Simulation summary

LiBe₂GaTe₄ in I-42m, no. 121, carriers: holes, per-atom: 0.1 by r2SCAN → r2SCAN superconducting transition temperature at a doping of 0.1 holes per atom 1.7 K, superconducting critical temperature Tc at a hole doping of 0.1 per atom (anisotropic theory, r2SCAN) 1.7 K, r2SCAN electron-phonon coupling constant λ at a doping of 0.1 holes per atom 0.58, r2SCAN logarithmically averaged phonon energy ħω_log at a doping of 0.1 holes per atom 9.5 meV
NiSnO₃ in R-3, no. 148 by r²SCAN+U with independent particles and r²SCAN+U's gap, where absorption reaches 1 per μm (remark: 0.63 eV above the gap) → photon energy at α = 1 × 10⁴ cm⁻¹ 3.06 eV
CuHg₂AlTe₄ in Pmn2₁, no. 31 by AMSET without the carriers' screening of phonons (r²SCAN's bands fitted to HSE06's, with spin-orbit coupling) → relative contribution of polar optical phonons to hole scattering in the pure crystal at 900 K 95 %, AMSET peak σS² along the most favorable axis divided by σS² along the least favorable axis at equal p-type doping and 900 K 1.2, p-type PF_max (AMSET, best axis, 900 K) 13.7 μW/(cm K²), AMSET electrical conductivity at 900 K for a hole concentration of 10¹⁹ cm⁻³ 21 S/cm, μh (p = 10¹⁹ cm⁻³, 900 K, AMSET) 13 cm2/V·s
Zr₂CuGe₄ in Cmcm, no. 63, (061) surface plane by r²SCAN+rVV10 → WF 4.59 eV
HfMoN2 in P63/mmc by r2SCAN → ρ 11.51 g/cm3, E_hull (compound itself excluded from the hull) 401 meV atom⁻¹, E_coh 6.27 eV per atom, electronic density of states at the Fermi level N(EF) 0.73 per eV per atom
Ac₂HgO₂ in I4/mmm, no. 139 by r2SCAN → net spin moment 0.00 μB per atom
Mg4Te3Se in P-4m2 by r²SCAN+rVV10 (remark: without LO-TO splitting) → highest-frequency Γ mode without LO–TO splitting 299 cm⁻¹
Hf₃Ti₇Ga₃Sb₃ in P-62m, no. 189 by r2SCAN → calculated bandgap 0.00 eV
CrB-type VB by PBEsol → net spin moment 0.00 μB per atom
Ti3SiO in Cmcm by r²SCAN with the coupling to phonons → linear specific heat coefficient γel (r2SCAN, incl. any SOC correction) 5.29 mJ/(mol K²)
Cd₂GeO₄ in P4₃22, no. 95 by HSE06 → ΔHf -1.37 eV per atom
K₂ZnTe₂ in Ibam, no. 72, (120) surface plane by r²SCAN+rVV10 → surface energy σ 0.30 J/m²